With r²SCAN, we obtain for As on the Se site (site 2 of 3) in La3CuSiSe7 (P6_3, #173) (1 in 14) a substitution energy of 2.4 eV.
Calculations on Pb on the Bi site in Ba2SnBiO6 (Fm-3m, #225) (1 in 4) with LDA (remark: doubtful: it includes the strain energy of another functional's geometry) yield a substitution energy of 0.2 eV.
Calculations on a neutral K-on-Ba antisite in KBa2O6I (R-3) (30-atom cell) with HSE06 yield a calculated widest gap near the Fermi level of 4.384 eV, a calculated gap between filled and empty levels of 0.093 eV, a net spin moment of the cell of 1 μB and a largest spin moment on one atom of 0.195 μB.
With HSE06, we obtain for a neutral Ba-on-Mg antisite in Ba2Mg3Al (R-3m) (24-atom cell) a density of states within about 0.4 eV of the Fermi level of 0.628 states/eV per atom.
Calculations on the (100) LaAgZn2 surface (Pnma, #62) (10.5 Å film) with HISS (remark: doubtful: it includes the strain energy of another functional's geometry) yield a surface energy of 1.0 J/m2.
Calculations on CaTi2O4-type magnesium aluminate with PBE0 yield a calculated widest gap near the Fermi level of 7.937 eV and a calculated gap between filled and empty levels of 7.937 eV.
Calculations on a neutral vacant O site (site 2 of 3) in Mg4Zn3O7 (R3, #146) (28-atom cell, from the pure elements) with HSE06 (remark: doubtful: it includes the strain energy of another functional's geometry) yield a formation energy of 5.4 eV.
With r2SCAN+SOC, we obtain for TaNbPd (P4/nmm) a density of states within about 0.4 eV of the Fermi level of 0.740 states/eV per atom.